Calculated properties

[r²SCAN] KNa₂AsI₆ in R3, No. 146, neutral potassium vacancy defect (v_{K}), 40-atom cell, from the pure elements: defect formation enthalpy ΔHf = 4.17 eV
[r2SCAN+D3(BJ)] In2NP in P3m1, neutral N vacancy (site 3 of 3), 36-atom cell, from the pure elements: defect formation enthalpy ΔHf = 0.82 eV
[GGA-PBEsol] CdZn₃Se₃Te in R3m, No. 160, neutral zinc vacancy defect (v_{Zn}), 32-atom cell, from the pure elements: defect formation enthalpy ΔHf = 2.74 eV
[SOGGA] RuPtNiAl₃ in P4mm, No. 99, neutral nickel-on-platinum antisite (Ni_{Pt}), 24-atom cell, from the pure elements (remark: doubtful: it includes the strain energy of another functional's geometry): defect formation enthalpy ΔHf = 0.77 eV
[GGA-PBEsol] CaIr₂SiGe in P4/nmm, No. 129, neutral iridium-on-germanium antisite (Ir_{Ge}), 30-atom cell, from the pure elements: defect formation enthalpy ΔHf = 1.17 eV
[GGA-PBEsol] MgZnO₂ in P-42₁m, No. 113, neutral magnesium-on-zinc antisite (Mg_{Zn}) (site 1 of 2), 32-atom cell, from the pure elements: defect formation enthalpy ΔHf = -2.29 eV
[HSE] LuSi₂TaO₈ in I-4m2, No. 119, neutral oxygen vacancy defect (v_{O}) (site 2 of 2), 36-atom cell, from the pure elements: defect formation enthalpy ΔHf = 5.51 eV
[HSE] Cs₂Na₃LiAs₂ in Pm, No. 6, neutral cesium vacancy defect (v_{Cs}) (site 2 of 2), 32-atom cell, from the pure elements (remark: doubtful: it includes the strain energy of another functional's geometry): defect formation enthalpy ΔHf = 1.65 eV